Relaxed structures from a DFT study of one impact of a neutral 25 eV Ar atom on bare Si(100), with buckled dimers (p(2×2)); on a line that passes 0.90 Å from Si at the top and 1.96 Å from Si 0.7 Å below the top

They can include metastable forms, forms that only their symmetry keeps from distorting, and reference structures, such as a clean host or a free molecule. Many lattices were held, and may come from another functional. Learned potentials proposed many of the starting structures, and made any amorphous part.

A slab after an impact (32 H and 144 Si atoms), relaxed in r2SCAN with the first 64 atoms held:
176
Lattice="10.8715 10.8715 0 -10.8715 10.8715 0 0 0 25.9" pbc="T T F"
H -1.903 3.509 2
H 3.515 3.532 2.007
H -0.791 4.62 2
H 4.622 4.638 2.007
H -4.622 6.233 2.007
H 0.791 6.251 2
H -3.515 7.339 2.007
H 1.903 7.362 2
H -7.338 8.945 2
H 3.533 8.945 2
H -1.92 8.968 2.007
H 8.951 8.968 2.007
H -6.227 10.056 2
H -0.814 10.074 2.007
H 4.644 10.056 2
H 10.057 10.074 2.007
H -10.057 11.669 2.007
H -4.644 11.687 2
H 0.814 11.669 2.007
H 6.227 11.687 2
H -8.951 12.775 2.007
H -3.533 12.798 2
H 1.92 12.775 2.007
H 7.338 12.798 2
H -1.903 14.381 2
H 3.515 14.404 2.007
H -0.791 15.492 2
H 4.621 15.51 2.007
H -4.622 17.105 2.007
H 0.791 17.123 2
H -3.515 18.211 2.007
H 1.903 18.234 2
Si 0 0 2.928
Si -2.718 2.718 2.928
Si 2.718 2.718 2.928
Si -5.436 5.436 2.928
Si 0 5.436 2.928
Si 5.436 5.436 2.928
Si -8.154 8.154 2.928
Si -2.718 8.154 2.928
Si 2.718 8.154 2.928
Si 8.154 8.154 2.928
Si -5.436 10.872 2.928
Si 0 10.872 2.928
Si 5.436 10.872 2.928
Si -2.718 13.589 2.928
Si 2.718 13.589 2.928
Si 0 16.307 2.928
Si -1.359 1.359 4.287
Si -4.077 4.077 4.287
Si 1.359 4.077 4.287
Si -6.795 6.795 4.287
Si -1.359 6.795 4.287
Si 4.077 6.795 4.287
Si -9.513 9.513 4.287
Si -4.077 9.513 4.287
Si 1.359 9.513 4.287
Si 6.795 9.513 4.287
Si -6.795 12.231 4.287
Si -1.359 12.231 4.287
Si 4.077 12.231 4.287
Si -4.077 14.948 4.287
Si 1.359 14.948 4.287
Si -1.359 17.666 4.287
Si -2.721 5.438 5.624
Si 0.003 8.152 5.624
Si -8.15 10.87 5.625
Si 2.712 10.877 5.623
Si -5.43 13.581 5.625
Si 5.434 13.591 5.623
Si -2.719 16.311 5.621
Si 0 19.023 5.621
Si -0.002 2.719 5.658
Si 2.721 5.433 5.658
Si -5.435 8.153 5.659
Si 5.432 8.158 5.657
Si -2.713 10.867 5.659
Si 8.152 10.873 5.656
Si -0.003 13.592 5.658
Si 2.718 16.307 5.658
Si -1.38 4.099 6.993
Si -4.058 6.775 7.001
Si 1.34 6.811 6.994
Si -6.812 9.527 7
Si -1.334 9.491 6.999
Si 4.053 9.538 6.99
Si -9.494 12.207 6.991
Si -4.092 12.24 7.001
Si 1.373 12.215 7.001
Si 6.773 12.252 6.992
Si -6.768 14.925 6.99
Si 4.096 14.932 7
Si -1.38 14.973 6.991
Si -4.055 17.654 6.986
Si 1.334 17.682 6.991
Si -1.345 20.361 6.986
Si -2.741 2.741 8.342
Si -0.049 5.484 8.349
Si -2.688 8.126 8.349
Si 2.696 8.178 8.341
Si 5.382 10.926 8.344
Si -8.131 13.567 8.337
Si -2.733 13.612 8.342
Si -5.383 16.266 8.336
Si -2.701 19.009 8.347
Si 2.694 19.037 8.343
Si 0.041 21.689 8.336
Si -5.391 5.392 8.36
Si 0.045 10.828 8.36
Si -5.469 10.9 8.362
Si 2.729 13.579 8.356
Si -0.057 16.361 8.35
Si 1.346 4.09 9.584
Si 4.097 6.781 9.578
Si -4.073 9.509 9.618
Si 6.771 9.536 9.586
Si -1.338 12.232 9.606
Si 9.527 12.211 9.578
Si 1.329 14.978 9.602
Si 4.075 17.644 9.608
Si -4.056 4.056 9.816
Si -1.371 6.809 9.821
Si 1.382 9.493 9.815
Si -6.809 12.242 9.796
Si 4.056 12.255 9.809
Si -4.047 14.946 9.793
Si -1.385 17.689 9.816
Si 1.361 20.354 9.794
Si 0 2.712 10.901
Si 2.725 5.436 10.9
Si -5.407 8.118 10.933
Si 5.437 8.152 10.907
Si -2.68 10.841 10.931
Si 8.153 10.873 10.906
Si -0.003 13.599 10.927
Si 2.709 16.31 10.928
Si -2.717 5.431 11.22
Si 0.007 8.155 11.221
Si -8.187 10.882 11.173
Si 2.727 10.872 11.209
Si -5.448 13.622 11.172
Si 5.437 13.585 11.212
Si -2.721 16.31 11.219
Si -0.004 19.026 11.218
Si 1.191 1.356 12.439
Si -1.197 4.066 12.439
Si 4.079 4.243 12.44
Si 1.372 6.634 12.44
Si 6.634 6.797 12.447
Si -6.771 9.429 12.392
Si 4.236 9.507 12.447
Si 9.506 9.672 12.443
Si 6.798 12.072 12.447
Si -3.993 12.205 12.388
Si 1.22 12.239 12.436
Si 4.066 15.088 12.44
Si -4.191 6.818 12.464
Si -1.382 9.627 12.463
Si -1.197 14.973 12.474
Si 1.333 17.505 12.476
Si -4.692 10.128 13.108
Si -1.908 12.89 13.139
Si 3.416 18.214 13.142
Si -2.013 2.011 13.172
Si 2.027 3.407 13.159
Si 3.427 7.447 13.174
Si 7.452 8.853 13.173
Si 2.008 14.297 13.157
Si -3.137 8.574 13.603
Si 0.469 4.967 13.869
Si 4.987 5.885 13.892
Si 5.894 10.413 13.883
Si -0.413 11.294 13.859
Si 10.418 11.319 13.887
Si 0.449 15.855 13.919
Si 5.013 16.722 13.859
